rhombohedral TaNbCo₃Cu in R3m, rhombohedral, -1.5% biaxial strain in the (0001) plane / HSE06 / lowest ω_opt(Γ) (< 0 if imaginary): -78.34 cm⁻¹
tetragonal Mg₂CdZnS₄ in P4̄m2, tetragonal / PBEsol / volume: 22.2 Å^3/atom
rhombohedral Ca₂AsPS₆ in R3, rhombohedral, +0.5% biaxial strain in the (0001) plane / HSE06+D3 / lowest ω_opt(Γ) (< 0 if imaginary): 35.18 cm⁻¹
orthorhombic Al₄GeHfO₁₀ in Amm2, orthorhombic / r2SCAN / volume: 10.4 Å^3/atom
monoclinic Cu₂CdSiO₄ in C2/m, monoclinic / PBEsol (remark: doubtful) / harmonic mean of the directional hole effective masses: 1.883 m₀
cubic LiMgPtSn in F4̄3m, cubic / r2SCAN / λep: 0.340 / mean free path of electrons at room temperature: 13.99 nm
MgTiGa2 in P4/mmm, +1.6% uniaxial strain along [001] / r2SCAN / length of lattice vector a: 4.061 Å / c-axis lattice parameter: 3.956 Å / ρ: 5.385 g/cm^3 / average nearest-neighbor distance: 2.835 Å / shortest Ti–neighbor distance in the first coordination shell: 2.835 Å / maximum first-shell Ti–neighbour separation r_max: 2.872 Å
cubic VMo₃ in Fm3̄m, cubic / PET-OMAD-S (machine-learned potential) / arithmetic mean of the Voigt and Reuss shear moduli: 82.58 GPa / modulus of elasticity (Hill average): 222.3 GPa / elastic stiffness coefficient c11: 401.2 GPa / elastic stiffness coefficient c12: 160.1 GPa / elastic stiffness coefficient c44: 63.84 GPa / Poisson's ratio from the Hill-averaged bulk and shear moduli: 0.346